Crystal	Symmetry	System	Method	Remark	ω_max(Γ) [cm^-1]
ZnReO3	R-3, No. 148	-	HSE	without LO-TO splitting	798
Hg2Zn2S3Se	R3m	-	PET-OMAD-S (machine-learned potential)	without LO-TO splitting	319
RuIn2	Fddd	-	GGA-PBEsol	without LO-TO splitting	226
MgHg2Se2Te	Imm2, No. 44	-	HSE	without LO-TO splitting	275
AgZnPO4	I-4, No. 82	biaxial ε_∥ = +0.8%, (001) plane	GGA-PBEsol	without LO-TO splitting	988
ordered Sc0.5Ga0.5N	R-3m, No. 166	-	r²SCAN	without LO-TO splitting	658
Be3ZnSeTe3	Pm, No. 6	biaxial ε_∥ = +1%, (100) plane	GFN1-xTB (tight binding)	without LO-TO splitting	651
Cu3TaS2Te2	Cmm2, No. 35	-	PET-OMAD-S (machine-learned potential)	without LO-TO splitting	398
HgCd3SeTe3	P3m1, No. 156	-	r²SCAN	without LO-TO splitting	180
Lu2N	R-3m, No. 166	lattice parameters set to Y2N values	rVV10	without LO-TO splitting	322
Sn3PbSi	R3m, No. 160	lattice parameters set to Sn3GeSi values	SevenNet-l3i5 (machine-learned potential)	without LO-TO splitting	329
HfCu4Pt	F-43m, No. 216	-	SevenNet-l3i5 (machine-learned potential)	without LO-TO splitting	321